Computed values

Within DFT (PBEsol), orthorhombic Al2Ga2CdMgO8 (Imm2) (uniaxial [100] strain of -2%) is found to have an effective mass of electrons of 0.29 m0. trigonal gallium yttrium nitride GaY2N3 (P3m1) was studied in DFT (PBEsol), where its effective mass of electrons equals 0.28 m0. tetragonal Ag2MgSiTe4 (I-4) was studied in DFT-LDA, where its effective mass of electrons equals 0.09 m0. trigonal ScGe2SbSe5 (P3m1) was studied in rev-vdW-DF2, where its effective mass of electrons equals 0.58 m0. SnSi3O8 (P2/m) (+1.5% uniaxial strain along [001]) was studied in r2SCAN meta-GGA, where its effective mass of electrons equals 0.45 m0. monoclinic niobium vanadium oxide NbVO5 (Cm) ((001)-plane biaxial strain: -2.4%) was studied in DFT (PBEsol), where its effective mass of electrons equals 1.48 m0. Within DFT-LDA, rhombohedral lead mercury selenide PbHgSe2 (R3m) is found to have an effective mass of electrons of 0.18 m0. CuBiSbCl (R3m) (at 1 GPa) was studied in SCAN (remark: doubtful), where its effective mass of electrons equals 0.06 m0. TaNbO5 (Pm) (-1.5% uniaxial strain along [001]) was studied in DFT (PBE) (remark: doubtful), where its effective mass of electrons equals 0.69 m0. Within r2SCAN meta-GGA, hexagonal gallium scandium nitride GaSc5N6 (P-6m2) (uniaxial [0001] strain of +3%) is found to have an effective mass of electrons of 0.58 m0. Within DFT-LDA, orthorhombic lead zirconium titanium oxide Pb3ZrTi2O9 (Pmm2) (under biaxial strain of +3% in the (010) plane, other dimensions fixed) (remark: doubtful) is found to have an effective mass of electrons of 1.09 m0. Within PW91, orthorhombic lead titanium tin oxide Pb2TiSnO6 (Amm2) is found to have an effective mass of electrons of 0.37 m0. Within DFT (PBE), tetragonal ZrGe3O8 (P-4m2) is found to have an effective mass of electrons of 0.38 m0. trigonal ordered Sn0.2Si0.8C (P3m1) ((0001)-plane biaxial strain: -0.75%) was studied in DFT (PBEsol), where its effective mass of electrons equals 0.33 m0. Within r2SCAN meta-GGA, galena (PbS) (Fm-3m) (+2.4% uniaxial strain along [001]) is found to have an effective mass of electrons of 0.17 m0. In experiments on PbS (Fm-3m), the electron mass is 0.16 m_e (300 K, n-type, 1-17e17 cm-3, apparent Faraday mass assuming spherical energy surfaces, Faraday rotation). Within TASK, monoclinic Ge4SSeTe2 (Pm) (remark: doubtful: the gap is so narrow that the bands may be inverted) is found to have an effective mass of electrons of 0.13 m0. Within r2SCAN meta-GGA, spinel CdY2S4 (Fd-3m) (at 1.5 gigapascals) is found to have an effective mass of electrons of 0.26 m0. rhombohedral SnGeBi2Te5 (R3m) was studied in optB88-vdW (remark: doubtful), where its effective mass of electrons equals 0.21 m0. monoclinic lutetium niobium oxide LuNbO4 (P21) was studied in DFT (PBEsol), where its effective mass of electrons equals 2.12 m0. rhombohedral Hf3Si3N8 (R3) (uniaxial [0001] strain of +1.5%) was studied in DFT (PBE), where its effective mass of electrons equals 0.91 m0. Within DFT (PBE), tetragonal ordered Sc0.8Ga0.2N (I4/mmm) (constrained to the Sc4InN5 lattice) (remark: doubtful: the gap is so narrow that the bands may be inverted) is found to have an effective mass of electrons of 0.24 m0. Within DFT-LDA, rhombohedral ordered Al0.5In1.5O3 (R32) (R3 atomic arrangement with 38% mixed pairs) is found to have an effective mass of electrons of 0.22 m0. Within r2SCAN meta-GGA, trigonal lead cadmium sulfide PbCdS2 (P3m1) (at 1 gigapascals) is found to have an effective mass of electrons of 0.42 m0. Within DFT (PBE), orthorhombic ordered PbS0.5Te0.5 (Pmm2) ((100)-plane biaxial strain: -1.5%) is found to have an effective mass of electrons of 0.20 m0. hexagonal MoWS2Se2 (P-6m2) was studied in PBE+D3(BJ), where its effective mass of electrons equals 0.64 m0. rhombohedral calcium palladium oxide Ca4PdO6 (R-3c) (under biaxial strain of -3.6% in the (0001) plane, other dimensions fixed) was studied in LAK, where its effective mass of electrons equals 1.71 m0. Within DFT (PBEsol), a two-dimensional crystal of NbTaSe2S2I4 (uniaxial strain of +0.75% in the sheet plane, transverse to the shortest primitive vector) (remark: doubtful) is found to have an effective mass of electrons of 0.96 m0. Within DFT (PBEsol), rhombohedral lanthanum bismuth indium oxide LaBiIn2O6 (R32) is found to have an effective mass of electrons of 0.64 m0. Within LAK, orthorhombic PbGeSSe (Pmc21) (remark: doubtful: it relaxed to a cell whose proportions differ from the given one's by over 8%) is found to have an effective mass of electrons of 0.38 m0. trigonal ScBN2 (P3m1) was studied in DFT (PBEsol) (remark: doubtful), where its effective mass of electrons equals 0.94 m0. monoclinic strontium hafnium zirconium oxide Sr2HfZrO6 (C2/m) was studied in r2SCAN meta-GGA, where its effective mass of electrons equals 0.62 m0. Within DFT (PBE), GeSi2O6 (C222) (+3% biaxial strain in the (001) plane, other dimensions held) is found to have an effective mass of electrons of 0.52 m0.